| Formula | Space group | System | Method | Remark | Result |
|---|---|---|---|---|---|
| Ag5Cu3 | P4/mmm | Pb substituting for Ag (site 2 of 3), 1 in 20 | r2SCAN+SOC | doubtful | average DOS within approximately ±0.4 eV of the Fermi level 0.298 states/eV per atom |
| SnPdTi6 | Pm-3, #200 | neutral Sn-on-Ti antisite defect, 32 atoms per supercell | DFT-PBEsol | - | average DOS within approximately ±0.4 eV of the Fermi level 1.159 states/eV per atom |
| Ca8Sb5Te | I-4, #82 | neutral Sb monovacancy (site 2 of 2), 28 atoms per supercell | DFT-PBEsol | doubtful: the average over energy may be far from the value at the Fermi level itself, and can even change the other way | average DOS within approximately ±0.4 eV of the Fermi level 0.111 states/eV per atom |
| TaSn2S4Se2 | P-3m1 | neutral Ta vacancy, 36-atom cell | HSE06+D3(BJ) | - | average DOS within approximately ±0.4 eV of the Fermi level 0.252 states/eV per atom |
| CuBa2O3 | Immm, #71 | Sb incorporated on the Cu sublattice, 1 out of 5 | r2SCAN+D4 | doubtful: the average over energy may be far from the value at the Fermi level itself, and can even change the other way | average DOS within approximately ±0.4 eV of the Fermi level 0.117 states/eV per atom |
| CoMgAs | Pnma, #62 | - | PBEsol+SOC | - | average DOS within approximately ±0.4 eV of the Fermi level 0.611 states/eV per atom |
| AlNbZrC | P63mc, #186 | - | TM | - | average DOS within approximately ±0.4 eV of the Fermi level 0.355 states/eV per atom |
| Al8WHf3 | Cm, #8 | neutral Hf monovacancy (next to 12 Al and 4 Hf), 36 atoms per supercell | DFT-PBEsol | - | average DOS within approximately ±0.4 eV of the Fermi level 0.487 states/eV per atom |
| Cu2InSeS2 | Cc | As substituting for Se, 1 in 6 | DFT-HSE06 | - | average DOS within approximately ±0.4 eV of the Fermi level 0.344 states/eV per atom |
| Ni2Y4Si3Ge | Cm, #8 | - | DFT-HSE06 | - | average DOS within approximately ±0.4 eV of the Fermi level 0.396 states/eV per atom; spin polarization ratio near the Fermi energy 26.18 %; max. atomic spin moment ms 0.183 μB |
| Ti3NTe | Cmcm, #63 | - | DFT-r2SCAN | - | average DOS within approximately ±0.4 eV of the Fermi level 0.681 states/eV per atom |
| WV2 | Fd-3m, #227 | neutral vanadium monovacancy, 24 atoms per supercell | DFT-PBEsol | - | average DOS within approximately ±0.4 eV of the Fermi level 0.852 states/eV per atom |